Formula & System & Functional & Remark & Result \\
\hline
α-cristobalite SiO2(101) surface with 4.9 single silanol groups per nm² & band of the O-H stretch of OH bonded to Si (one mode per cell) at the reacting site after the step O-HfCl3* + MeNH2 → O-HfCl2(NHMe)* + HCl (earlier: HfCl4 binds at O-H and loses Cl as HCl), supercell cross-section 1.6 nm² & rev-vdW-DF2 & the product may have lower forms & average length of the stretching bonds 0.972 Å \\
β-Si3N4(0001) surface terminated with 6.0 NH2 and 6.0 NH per nm² & band of the less bonded N-H stretch of hydrogen-bonded NH2 bonded to Hf and Si (one mode per cell) at the reacting site after the step N-HfCl3* + NH3 → N-HfCl2(NH2)* + HCl (earlier: HfCl4 binds at N-H and loses Cl as HCl), supercell cross-section 1.5 nm² & rev-vdW-DF2 & the product may have lower forms & average length of the stretching bonds 1.024 Å \\
a-InGaZnO4 surface at a coverage of 6.9 OH/nm² & band of the Ga-O stretch of OH bonded to Ga (mixed with the bend of OH bonded to two Zn; the lower in wavenumber of 2 such; one mode per cell) at the reacting site before the step O-HfCl3* + H2O → O-HfCl2(OH)* + HCl (earlier: HfCl4 binds at O-H and loses Cl as HCl), supercell cross-section 1.2 nm² & DFT-PBEsol & one small patch, and a learned potential made the glass; other bonds also changed, which the equation doesn't show & average length of the stretching bonds 1.816 Å \\
hydroxylated α-Al2O3(0001) surface with 15.3 bridging OH groups per nm² & band of the O-H stretch of hydrogen-bonded OH bonded to two Al (the lower in wavenumber of 2 such; one mode per cell) at the reacting site after the step O-SiMe3* + AlMe3 → O-AlMe2* + SiMe4 (earlier: SiMe3(NMe2) binds at O-H and loses NMe2 as HNMe2), supercell cross-section 1.4 nm² & r2SCAN+rVV10 & the product may have lower forms & average length of the stretching bonds 0.968 Å; k∥ (Cartesian, interatomic, along the bond) 44.5 eV/Å²; hydrogen-bonded H···C separation 1.91 Å \\